Simulation summary

formula & case & functional & remark & stable charge with the Fermi level at the VBM of monoclinic HfO2 [e] & stable charge with the Fermi level at the CBM of monoclinic HfO2 [e] \\
\hline
oxygen vacancy with an added nitrogen atom near the interface of monoclinic HfO2(001) deposited on amorphous SiO2 & 0.6 Å into the a-SiO2 from interface 1 & HSE & one site in one model; shallow levels aren't counted; the defect moves or rebonds away from this site; includes a wider rearrangement of the stack; a more oxidized form may be more stable; its depth differs with its charge & 3 & -1 \\